Simulation summary

crystal; symmetry; case; method; remark; result
HfTaSi2 (11-20) surface; R-3m, no. 166; 3.7 Å thick; PBEsol; -; work function φ 4.3 eV
Bi3SbSeTe5; -; neutral point defect Se_Bi (site 1 of 3) in a sheet, 20-atom simulation cell; WC; doubtful; work function φ 5.2 eV
SnSi3 (010) surface; Fmm2, no. 42; H-passivated thin film, t = 14.4 Å; PBEsol; -; conduction band minimum below the vacuum level 3.9 eV
CaBAs (010) surface; C2/m, no. 12; 5.3 Å thick; r2SCAN; -; "average nearest-neighbour interatomic distance 2.238 Å; vertical distance between the film's topmost and bottommost nuclei 4.075 Å; minimum atomic pair distance r_min 1.547 Å"
FeB-type TiSi; Pnma; (010) surface, 5.4 Å film; PBEsol; -; specific surface energy 2.2 J m⁻²
NaCl-type SrS (110) surface; -; 16.9 Å thick; SCAN; -; IP 4.3 eV
Ga2AlSb3 (100) surface; Imm2, no. 44; 4.4 Å thick; PBE; -; conduction band minimum below the vacuum level 3.9 eV
PdSeS (010) surface; P2_12_12_1, no. 19; 8.7 Å thick; PBEsol; -; "average nearest-neighbour interatomic distance 2.266 Å; vertical distance between the film's topmost and bottommost nuclei 7.500 Å; minimum atomic pair distance r_min 2.209 Å"
ZrCo6Si2Ge4; P-6m2; -; r2SCAN+rVV10; doubtful: the average over energy may be far from the value at the Fermi level itself, and can even change the other way; mean density of states in a window of roughly ±0.4 eV centred on E_F 0.538 states/eV per atom
Cd2P3I (001) surface; C2/c, no. 15; 14.7 Å thick; r2SCAN+rVV10; doubtful: a missing or small moment may come from starting with too little spin, or none; work function φ 5.1 eV
WMoS3Se; P3m1; neutral W vacancy, 24-atom cell; PBE+D3(BJ); -; "average displacement of first-nearest-neighbor atoms away from the defect site 0.011 Å; maximum change in position of a host atom 0.084 Å"
LiGaSSe; P3m1, no. 156; -; PBE0; -; calculated E_gap 2.4 eV